Simulation summary

formula; space group; system; method; remark; A_iso(¹¹⁵In) [MHz]; ¹¹⁵In anisotropic HF coupling A_aniso (A∥ = A_iso + 2A_aniso) [MHz]
bixbyite In₂O₃; -; W_In–V_In, charge +1, spin 1/2, on the In site with 6 O at a mean 2.18 Å and the In site with 6 O at a mean 2.19 Å, about C1 symmetry, nucleus: In with 6 O at 2.13 to 2.22 Å, 4.15 Å from the atom with the most spin; DD-PBE0 on HSE06 geometries; "this charge is never the stable one; the isotropic part lacks core polarization"; -17.8; 0.76
zinc-blende InP; No. 216; P_In center, charge +1, spin 1/2, about C3v symmetry, nucleus: In with 4 P at 2.56 Å, 6.46 Å from the atom with the most spin, mean of 3 alike; r2SCAN on HSE06 geometries; "its structure isn't quite that of the measured centre; the isotropic part lacks core polarization; in a test radical the isotropic part was over 25% off the all-electron value"; 44.6; 2.43
Si-I; -; In_Si–Crᵢ, charge 0, spin 5/2, about C3v symmetry, nucleus: In with 4 Si at 2.45 to 2.60 Å and 1 Cr at 2.64 Å, part of the defect, 2.64 Å from the atom with the most spin; DD-PBE0 on HSE06 geometries; "rough, as it's sensitive to the k-mesh; the isotropic part lacks core polarization"; -16.4; -3.37
InGaZnO₄; No. 10; Li_Zn–W_In, Ga and Zn ordered in rows, charge 0, spin 1, on the In site with 6 O at a mean 2.19 Å, about C1 symmetry, nucleus: In with 6 O at 2.14 to 2.24 Å, 3.35 Å from the atom with the most spin; PBEsol on HSE06 geometries; "sensitive to the k-mesh; the isotropic part lacks core polarization"; 413; 2.35